Calculated properties

crystal & space group & functional & remark & formation energy referenced to the I4/mmm phases of Sc2InN3 and Sc2AlN3 [meV atom⁻¹] \\
\hline
Sc4AlInN6 & Cmmm & r²SCAN0 & doubtful: it includes the strain energy of another functional's geometry & 20.18 \\